Computed values

At the PBEsol ΔSCF on HSE06 geometries level, an O atom (bonded to 3 Ga at 1.85 to 1.95 Å; 6.0 Å into the β-Ga2O3 from the interface) in a stack of β-Ga₂O₃(-201) capped with amorphous SiO₂ (remark: atoms' shifts narrowly missed their lab check; one small model of the interface) shows an O 1s binding energy shift with respect to the average peak position within the β-Ga₂O₃ of -0.24 eV, an initial-state part of the O 1s shift (relative to the mean line inside the β-Ga2O3) of -0.22 eV and a final-state (screening) part of the O 1s shift (relative to the mean line inside the β-Ga2O3) of -0.02 eV.
At the HSE06 ΔSCF on r2SCAN geometries level, an O atom (of a hydroxyl; neighbours Ga at 1.88 Å (which has 4 O), Zn at 2.04 Å (4 O); H at 0.981 Å; 0.98 Å from the defect) at interstitial H (charge +1; as a hydroxyl; nearest metals Ga at 2.3 Å, Zn at 2.4 Å, Ga at 2.7 Å, Zn at 2.9 Å and Ga at 3.6 Å) in amorphous In-Ga-Zn oxide (In:Ga:Zn = 1:1:2) (remark: a learned potential made the glass; without the cell's charged background, about 0.2 eV higher per unit of positive charge) shows an O 1s core-level shift (CLS) from the mean O binding energy in the pristine film of 1.46 eV.